Computed values

Q: What does DD-RSH-CAM give for Pb on B's site in BN (F-43m) (remark: not converged with the cell's size; this method missed its lab check on levels)?
A: The spectral width of the emission at T = 300 K (h⁺ capture, initial q = 0) is 0.67 eV.

Q: What does HSE06 give for the point defect Rh_Ge in cristobalite-like GeSe2 (No. 122)?
A: The emission FWHM at 300 K for electron capture in charge state 0 is 0.31 eV.

Q: What does DD-RSH-CAM give for interstitial K in tetragonal PbTiO3 (P4mm) (remark: a lower state may be missing; this method missed its lab check on levels)?
A: The spectral width of the emission at T = 300 K (h⁺ capture, initial q = 0) is 0.66 eV.

Task: estimate the DD-RSH-CAM result for the point defect Ca_Ti in tetragonal BaO3Ti (remark: the perfect host is probably unstable at 0 K; a charge may not be stable).
Answer: emission FWHM at 300 K for electron capture in charge state -1 0.68 eV

Q: What does HSE06 give for the point defect Ag_i in Al5O12Y3 garnet (remark: a lower state may be missing; this method missed its lab check on levels)?
A: The emission FWHM at 300 K for electron capture in charge state +2 is 0.69 eV.

Task: estimate the DD-RSH-CAM result for the point defect Mo_i in Al7BN8 (No. 8) (chemically ordered alloy) (remark: a lower state may be missing; this method missed its lab check on levels).
Answer: emission FWHM at 300 K for electron capture in charge state +1 0.71 eV

Q: What does DD-RSH-CAM give for C on Se's site in MgZn3Se4 (P-43m) (an ordered alloy)?
A: The emission FWHM at 300 K for electron capture in charge state 0 is 0.46 eV.

Q: What does HSE06 give for the point defect Ru_Al in ordered AlSb0.125As0.875 (No. 216) (ordered alloy, 16e site, 3 As + 1 Sb neighbours at a mean 2.49 Å)?
A: The emission FWHM at 300 K for electron capture in charge state +1 is 0.25 eV.